DFT results

gallium mononitride (GaN) in P6$_3$mc, recoil event initiated on the gallium sublattice, wurtzite phase, 51.4 eV PKA bonded to 4 N, 192 atoms, T = 0 K, launched ~3° off [000$\bar{1}$] and 69° off the vector to a bonded neighbor, aimed to miss the N atom 3.2 Å ahead by 0.2 Å, one MD run; HSE06 on r²SCAN geometries (remark: not checked against measurements); energy stored in the relaxed damage 6.41 eV